With r²SCAN+rVV10, we obtain for ordered In₀.₅Ga₀.₅Sb₂ [Pm] a magnetic moment per atom of 0.00 Bohr magnetons per atom.
With r²SCAN+U, we obtain for LaNi2NO5 [P-1] a volumetric mass density of 5.14 g/cm³ and an energy relative to competing phases of 59 meV per atom.